DFT results

| Formula | Case | Functional | Remark | ε(+3/+1) − E_VBM of bixbyite In2O3 [eV] |
|---|---|---|---|---|
| W_In + H near the a-Al2O3/bixbyite-In2O3(001) interface | 6.6 Å from interface 1, on the bixbyite In2O3 side | TASK | one site in one model; the passivant doesn't stay bonded at the defect; the same calculation in HSE06 missed its lab check | 2.37 |